Computed values

LAK on r2SCAN geometries gives a Zn atom (neighbours O at 1.87, 1.99, 1.99 and 2.07 Å; nearest metal Ga at 2.93 Å; 2.57 Å from the defect) at interstitial H (charge 0; as H on metal; nearest metals Zn at 2.0 Å, Ga at 2.5 Å, Zn at 2.6 Å, Ga at 2.8 Å and Ga at 3.2 Å) in a-InGaZnO4 (remark: a learned potential made the glass; the structure isn't a minimum in HSE06; the isotropic part lacks core polarization; this form is never the stable one in HSE06) a contact hyperfine coupling to the Zn-67 nucleus of -10.5 MHz, a principal ⁶⁷Zn hyperfine coupling constant of smallest magnitude of -10.1 MHz, a ⁶⁷Zn hyperfine principal value (intermediate in magnitude) of -10.5 MHz and a principal ⁶⁷Zn hyperfine coupling constant of largest magnitude of -11.0 MHz.